First-principles data

When O interstitial at the asymmetric Σ75 (3 4̄ 0)/(2 1̄1 10) grain boundary in fcc Cu (misorientation 52.2°) (site ranked 87 of 96 from the most stable by a learned potential, 1.04 solute atoms per nm²) is calculated with r²SCAN (remark: not checked against measurements), the segregation energy from its most stable site in bulk Cu (negative if bound) is -0.23 eV.
When Al diffusion along the coincidence interface of Cu(111) with β-Si3N4(0001) (matched at 9:1 surface cells, rotated by 0°, Si3N4 strained by -0.3% and -0.3%) is calculated with GGA-PBEsol (remark: the same calculation in r2SCAN missed its lab check; an idealized interface), the segregation energy from its most stable site in bulk Cu (negative if bound) is -0.22 eV.